First-principles data

Compound & Space group & Case & Functional & Remark & Isotropic hyperfine parameter a for ²⁷Al [MHz] & ²⁷Al anisotropic hyperfine constant b (A∥ = a + 2b) [MHz] \\
\hline
AlN (aluminum nitride) & - & pair made of a Zr-on-Al substitution and a H interstitial ($\mathrm{Zr_{Al}}$–$\mathrm{H_{i}}$), charge +1, spin 1/2, about Cs symmetry, nucleus: Al with 4 N at 1.88 to 1.90 Å, 3.92 Å from the atom with the most spin, mean of 2 alike & DD-PBE0 on HSE06 geometries & this charge is never the stable one; the isotropic part lacks core polarization & 25.6 & 3.19 \\
θ-aluminium oxide & C2/m & pair made of a F-on-O substitution and a F-on-O substitution ($\mathrm{F_{O}}$–$\mathrm{F_{O}}$), charge +1, spin 1/2, on the O site with 3 Al at a mean 1.83 Å and the O site with 3 Al at a mean 1.79 Å, about C1 symmetry, nucleus: Al with 2 O at 1.76 to 1.77 Å and 2 F at 1.85 to 1.90 Å, with the most spin & HSE06 & this charge is never the stable one; the isotropic part lacks core polarization & 766 & 30.1 \\